Ba-Co-Zn-Ga compound BaCoZnGa₂ (P4/mmm) / r²SCAN / interband ε_2 at 3 eV: 19 / interband ε_2 at 5 eV: 6.2